{"compound": "GeTh₂", "space_group": "I4/mcm, #140", "system": "(110) facet, Th termination above 2 Ge and, on the other side, 2 Th termination above Th", "method": "DFT (r2SCAN)", "mean specific surface energy [J/m^2]": 1.45, "average isotropic surface stress (positive = tensile) [N/m]": 1.7}
{"compound": "Cu₂O₅Sr₃", "space_group": "Immm, #71", "system": "(001) facet, O termination above Sr, from the bulk band edges", "method": "hybrid DFT (HSE06)", "CBM depth below vacuum [eV]": 1.13}
{"compound": "Cs3HgCl5", "space_group": "Pnma", "system": "(011) surface, ending in Cl over Cl and Hg", "method": "r2SCAN+rVV10", "surface energy γ [J/m^2]": 0.21}
{"compound": "Mg₃O₆Te", "space_group": "R-3, #148", "system": "Teᵢ", "method": "r2SCAN with HSE06 band edges", "remark": "further charges may be stable", "PL band width W(300 K) for hole capture by the +3 state [eV]": 0.80}
{"compound": "Br₂FTi", "space_group": "Immm, #71", "method": "r2SCAN+U+rVV10", "magnetization M [Bohr magnetons per atom]": 0.00}
{"compound": "monoclinic O₂Zr", "space_group": "P2₁/c, #14", "system": "Si_Zr–Ta_Zr", "method": "hybrid DFT (HSE06)", "remark": "some electrons of Si_Zr–Ta_Zr(-2) may be the host's own", "(2-/1-) level relative to the valence band maximum [eV]": 4.95, "(2-/1-) level's depth below the conduction band minimum [eV]": 0.25}
{"compound": "diamond-cubic Ge", "system": "In diffusing interstitially, charge state +1", "method": "RPA+ on r2SCAN's orbitals", "remark": "r2SCAN's gap at that k-point is only 0.28 eV in one structure, and the RPA is unsure at small gaps", "activation energy for 3D migration [eV]": 1.24}
{"compound": "Si-I", "system": "C_Si–In_Si", "method": "hybrid DFT (HSE06)", "remark": "shallow levels aren't counted", "q_max (most positive stable charge) [e]": 0, "lowest stable net charge [e]": -1}
{"compound": "B₂CPd₂Y", "space_group": "I4/mmm, #139", "system": "(112) facet, B termination above YPd₂C", "method": "DFT (r2SCAN)", "surface energy γ [J/m^2]": 1.31}
{"compound": "berndtite (S₂Sn)", "space_group": "P-3m1, #164", "system": "Nb_Sn", "method": "r2SCAN+rVV10 with HSE06 band edges", "PL band width W(300 K) for hole capture by the 0 state [eV]": 0.30}
{"compound": "InS₆Sb₃", "space_group": "P2₁/m, #11", "system": "(001) facet, S termination above Sb and S, from the bulk band edges", "method": "hybrid DFT (HSE06)", "CBM depth below vacuum [eV]": 4.29}
{"compound": "Ca₅In₂N₄", "space_group": "Cmce, #64", "system": "(010) facet, Ca termination above InN", "method": "DFT (r2SCAN)", "E_vac − EF [eV]": 3.04}
{"compound": "Ge₃O₄", "space_group": "P4₂/mbc, #135", "system": "Cl_O, Wyckoff position 8g (0.33, 0.83, 0.25)", "method": "r2SCAN with HSE06 band edges", "PL band width W(300 K) for hole capture by the 0 state [eV]": 0.49}
{"compound": "zinc-blende SiGe", "space_group": "F-43m", "system": "P on Ge's site next to P on Si's site, an ordered alloy", "method": "hybrid DFT (HSE06)", "remark": "P_Ge–P_Si can rearrange into a lower defect", "(0/1+) level relative to the valence band maximum [eV]": 0.52, "(0/1+) level's depth below the conduction band minimum [eV]": 0.57}
{"compound": "CuZn2IrO6", "space_group": "P21/c", "system": "(10-2) surface, ending in half a plane of Cu over O, from the bulk band edges", "method": "DFT (r2SCAN)", "CBM depth below vacuum [eV]": 5.83}
{"compound": "Al₃Fe₄Ge", "space_group": "P4/mmm, #123", "system": "(110) facet, Al3Fe4Ge termination above Al3Fe4Ge", "method": "DFT (r2SCAN)", "isotropic part of the surface stress tensor (positive for tension) [N/m]": 1.0}
{"compound": "CdIn₄P₄Se", "space_group": "R3m, #160", "system": "V_P, 3a site at x = 0, y = 0, z = 0.05, growth conditions giving the lowest defect formation energy", "method": "r2SCAN+rVV10 with HSE06 band edges", "remark": "further charges may be stable", "ΔHf (EF = E_VBM + Eg/2) [eV]": 1.58}
{"compound": "FSSm", "space_group": "P4/nmm, #129", "system": "(101) facet, S termination above F, from the bulk band edges", "method": "hybrid DFT (HSE06)", "remark": "4f levels left out", "CBM depth below vacuum [eV]": 4.54}
{"compound": "CuNb2S4", "space_group": "P3m1", "method": "r2SCAN+rVV10", "layer thickness between outermost atomic planes [Å]": 9.62, "strain ε of the layer when freed from the bulk [%]": 0.0, "bulk interlayer spacing [Å]": 12.65, "minimum interatomic separation between neighbouring layers [Å]": 3.60}
{"compound": "CuErS₃Sr", "space_group": "Cmcm, #63", "system": "(001) facet, half a layer of SrCuS termination above S, from the bulk band edges", "method": "hybrid DFT (HSE06)", "remark": "4f levels left out", "CBM depth below vacuum [eV]": 3.15}
{"compound": "monoclinic HfO2", "space_group": "P21/c", "system": "Mg on Hf's site next to Sn on Hf's site", "method": "PBE0", "remark": "the host may rearrange around Mg_Hf–Sn_Hf(+1); a lower state of Mg_Hf–Sn_Hf(+1) may be missing", "(0/1+) level relative to the valence band maximum [eV]": 1.00}
{"compound": "sulvanite-type Cu₃Te₄V", "system": "vanadium antisite on the Cu site", "method": "r2SCAN+rVV10 with HSE06 band edges", "(0/1+) level relative to the valence band maximum [eV]": 0.43, "(0/1+) level's depth below the conduction band minimum [eV]": 0.67, "(1-/0) level relative to the valence band maximum [eV]": 0.80, "(1-/0) level's depth below the conduction band minimum [eV]": 0.29, "(2-/1-) level relative to the valence band maximum [eV]": 1.05, "(2-/1-) level's depth below the conduction band minimum [eV]": 0.05}
{"compound": "B-Nb2O5", "space_group": "C2/c", "system": "Nb vacancy", "method": "r2SCAN with HSE06 band edges", "remark": "further charges may be stable", "(5-/1-) level relative to the valence band maximum [eV]": 2.25, "(5-/1-) level's depth below the conduction band minimum [eV]": 1.82}
{"compound": "alpha-NaFeO2-type SrHfN2", "space_group": "R-3m", "system": "(21-34) surface, ending in SrHfN2 over SrHfN2", "method": "DFT (r2SCAN)", "computed surface bandgap Eg [eV]": 0.63}
{"compound": "CoPd₇", "space_group": "I4/mmm, #139", "system": "(101) facet, Pd termination above Pd, Pd, Pd, Pd, Pd and Co and, on the other side, Pd termination above Co", "method": "DFT (r2SCAN)", "mean specific surface energy [J/m^2]": 1.87, "average isotropic surface stress (positive = tensile) [N/m]": 2.0}
{"compound": "B₂CeRu₂", "space_group": "Fddd, #70", "system": "(010) facet, B termination above CeRu₂", "method": "DFT (r2SCAN)", "atom-projected moment m of the Ce atoms closest to the surface [μB]": 0.96}
{"compound": "CdGeN2", "space_group": "Pna21", "system": "N on Cd's site", "method": "r2SCAN with HSE06 band edges", "N_unpaired (q = +3)": 0.00, "N_unpaired (q = +2)": 1, "N_unpaired (q = +1)": 0.00, "N_unpaired (q = 0)": 1}
{"compound": "MgHg3Se4", "space_group": "P-43m", "system": "Ce on Hg's site, in the growth that favours it most", "method": "r2SCAN+rVV10 with HSE06 band edges", "remark": "further charges may be stable", "ΔHf (EF = E_VBM + Eg/2) [eV]": 0.87}
{"compound": "C", "space_group": "Fd-3m, #227", "system": "As_C–Sn_C", "method": "hybrid DFT (HSE06)", "remark": "As_C–Sn_C(0) may not be converged", "Eb (positive if bound) for As_C[0] + Sn_C[0] → (As_C-Sn_C)[0] [eV]": -2.34}
{"compound": "M'-LuTaO4", "space_group": "P2/c", "system": "Ta on Lu's site", "method": "DD-RSH-CAM", "(2-/1-) level relative to the valence band maximum [eV]": 6.14, "(2-/1-) level's depth below the conduction band minimum [eV]": 0.81, "(3-/2-) level relative to the valence band maximum [eV]": 6.30, "(3-/2-) level's depth below the conduction band minimum [eV]": 0.65, "(4-/3-) level relative to the valence band maximum [eV]": 6.86, "(4-/3-) level's depth below the conduction band minimum [eV]": 0.10}
{"compound": "BBrO₃Pb₂", "space_group": "P321, #150", "system": "Be_B", "method": "DD-RSH-CAM", "remark": "further charges may be stable", "(1-/0) level relative to the valence band maximum [eV]": 1.07, "(1-/0) level's depth below the conduction band minimum [eV]": 4.19}
{"compound": "Cu₁.₂₆₇Ag₀.₇₃₃ZnSnS₄", "space_group": "I-42m, #121", "system": "random alloy", "method": "DFT (r2SCAN)", "mean atomic volume [Å³ per atom]": 20.9}